First-principles data

[LDA] Ga2BiSbS4 [P2/m] (remark: doubtful: it includes the strain energy of another functional's geometry): mixing energy relative to GaBiS₂ and GaSbS₂ in the R3̄m structure = 0.559 meV atom⁻¹
[PBE0] rhombohedral Ga₄Bi₃SbS₈ [R3̄m] (remark: doubtful: it includes the strain energy of another functional's geometry): mixing energy relative to GaBiS₂ and GaSbS₂ in the R3̄m structure = 0.404 meV atom⁻¹